| Crystal | Space group | System | Theory | d$_{min}$(O–Al) at the defect (72-atom host supercell, 1 k-point) [Å] |
|---|---|---|---|---|
| wurtzite aluminium nitride | P6$_3$mc | $\mathrm{O_{N}}$-$\mathrm{Hf_{Al}}$ pair, C1 geometry, q = -2 | HSE06 at r2SCAN's lattice | 1.781 |